First-principles data

* bond scission step NHN* → NH* + N* on the Mo/N-terminated (001) facet of β-Mo2N: r2SCAN+rVV10//rev-vdW-DF2 (remark: the same calculation in rev-vdW-DF2 missed its lab check) forward activation barrier from the adsorbed reactant 1.09 eV
* amorphous In-Ga oxide (In:Ga = 1:2), Ga atom (neighbours O at 1.77, 1.78 and 1.82 Å; nearest metal Ga at 3.20 Å; 2.11 Å from the defect) at an O vacancy (charge +2; the missing O was bonded to 2 In and 1 Ga; nearest metals Ga at 2.1 Å, In at 2.4 Å, In at 2.7 Å, Ga at 3.0 Å and Ga at 3.4 Å): DFT (r2SCAN) (remark: not checked against measurements; a learned potential made the glass; without the cell's charged background, about 0.2 eV higher per unit of positive charge; with the core hole its sign may differ) Ga 1s BE shift (initial state only) vs. mean Ga BE of the defect-free film 1.08 eV, initial-state ΔBE(Ga 1s) vs. the same atom without the defect 1.15 eV
* rhodium aluminide (space group Pm-3m, cubic), freestanding (110) thin film (t = 2.32 nm), 11 atomic layers: PBEsol + non-self-consistent spin-orbit coupling on rescaled r2SCAN geometries density of states at the Fermi level 0.257 states/(eV atom)
* 4H-SiC(0001), with one OH on each top Si atom, Mo(CO)6 adsorbed, 0.98 nm² cell: rev-vdW-DF2//r2SCAN+rVV10 (remark: not checked against measurements; on the hexagonally stacked one of this polytype's two terraces) adsorption energy for molecular (undissociated) adsorption, negative if favorable -0.31 eV